DFT results

PdTa4 (space group No. 69) by PBEsol => lowest zone-centre optic mode frequency (negative when imaginary) 42.39 cm-1
Au3V (space group No. 221) by r2SCAN => lowest zone-centre optic mode frequency (negative when imaginary) 76.11 cm-1